barium oxide (P4_2/mnm)
functional: HSE06 hybrid DFT
computed E_gap: 2.81 eV
observed: BaO (cubic, Fm-3m): band gap 3.8 eV (300 K)

InAlGa2As3Sb (Cm), (100) plane strained biaxially by -1%
functional: GGA-PBEsol
total energy per atom referenced to zero strain: 2.194 meV atom⁻¹
mean in-plane normal stress in the tension-positive convention: -1.404 GPa

magnesium hexafluorostannate (R-3)
functional: r2SCAN meta-GGA
remark: without LO-TO splitting
maximum zone-center phonon frequency (no LO-TO splitting): 628 cm-1

AgRuBa2C (P4/mmm)
functional: r2SCAN meta-GGA
remark: doubtful
N(E) within ~0.2 eV of EF: 0.555 states/eV per atom